DFT results

crystal, space group, theory, magnetic moment per atom [μB per atom]
Sr2GeVO6, No. 139, r²SCANh, 0.00